Q: What does PET-OMat-S (machine-learned potential) give for neutral antisite Se on the S sublattice (next to 2 Mo and 1 Nb) in triclinic MoNbS₂Se₂ (No. 2) (24-atom cell, from the pure elements) (remark: doubtful: it includes the strain energy of another functional's geometry)?
A: The defect formation energy is 0.33 eV.

Task: estimate the r²SCAN+rVV10 result for a neutral S vacancy (next to 2 La and 4 Y) in La3Y5S8 (R-3m) (32-atom cell, from the pure elements).
Answer: defect formation energy 4.91 eV

Q: What does MS-B86bl give for a neutral Cr interstitial in LiSrCrF6 (P312) (27-atom cell, from the pure elements) (remark: doubtful: it includes the strain energy of another functional's geometry)?
A: The defect formation energy is 3.46 eV.

Task: estimate the r²SCAN+rVV10 result for neutral antisite Ge on the Co sublattice (next to 11 Co and 1 Ge) in tetragonal Co₈Ge (No. 139) (27-atom cell, Co-rich) (remark: doubtful: it includes the strain energy of another functional's geometry).
Answer: defect formation energy 0.62 eV

Task: estimate the PBEsol result for a neutral Ge monovacancy (site 5 of 5) in trigonal Ge₅Sn (No. 164) (36-atom cell, Ge-rich).
Answer: defect formation energy 2.22 eV

Task: estimate the PBEsol result for a neutral Pt monovacancy in orthorhombic CoPtTiW (No. 47) (32-atom cell, from the pure elements).
Answer: defect formation energy 3.95 eV

Q: What does r2SCAN give for a neutral Ba monovacancy in hexagonal Ba₂CuP₂Pd (No. 187) (24-atom cell, from the pure elements)?
A: The defect formation energy is 4.16 eV.

Task: estimate the HSE06+D3(BJ) result for neutral antisite Sn on the S sublattice (next to 1 Pt and 2 Sn) in monoclinic PtS₂SnTe₂ (No. 6) (24-atom cell, from the pure elements) (remark: doubtful: it includes the strain energy of another functional's geometry).
Answer: defect formation energy 1.07 eV